Computed values

compound, space group, functional, volume [Å³/atom]
Mo2CAs, "Pmm2, no. 25", OFR2, 13.2
NiPt5Zn4, P4/mmm, MACE-MPA-0 (machine-learned potential), 14.3